First-principles data

Crystal & Case & Functional & Remark & EB(C 1s) (adsorbate-free surface E_vac = 0, calibrated to one experimental line) [eV] \\
\hline
hydroxylated monoclinic HfO2(001) surface (7.6 bridging OH/nm²) & C atom (bonded to 2 H, C and S) of intact adsorbed EtSH, 0.95 nm⁻² coverage & PBEsol ΔSCF on r2SCAN+rVV10 geometries & its lab check passed, but had no case like this & 290.85 \\
bare Si(111), with adatoms and rest atoms (2×2) & C atom (bonded to H and 2 C, and to Si of the surface) of intact adsorbed pyridine, coverage 0.65 per nm² & HSE06 ΔSCF on r2SCAN+rVV10 geometries & the real surface's full reconstruction is left out & 289.11 \\